Calculated properties

## indium at the [1-10] tilt Σ11 (113) symmetric coincidence-site-lattice grain boundary in FCC Rh, one impurity atom per 0.84 nm²
RPBE results
remark: only its sign in r2SCAN was checked against measurements
free-surface minus interface segregation energy per solute atom (Rice-Wang, negative = embrittling), with the most stable site on either fracture surface: -1.08 eV

## Pt at the Σ7 (21-30)[0001] symmetric tilt grain boundary in hcp Ru, one solute atom per 0.61 nm²
GGA-PBEsol results
remark: only its sign in r2SCAN was checked against measurements; the host has moments that may be an artifact
Rice-Wang change in cleavage work per impurity atom (negative when embrittling), impurity left in place on cleavage: -0.23 eV

## Bi solute at the Σ5(210)[001] STGB in bcc Mo, one impurity atom per 0.89 nm²
RPBE results
remark: only its sign in r2SCAN was checked against measurements
free-surface minus interface segregation energy per solute atom (Rice-Wang, negative = embrittling), with the most stable site on either fracture surface: -3.28 eV